Simulation summary

Task: estimate the r²SCAN+rVV10 result for the reaction Ti(OiPr)4 → Ti(OiPr)3* + OiPr* (dissociative adsorption) on bare α-Al2O3(0001) (1.37 nm² cell).
Answer: final length of the Ti-O bond formed in the reaction 2.10 angstrom and final length of the O-Al bond formed in the reaction 1.73 angstrom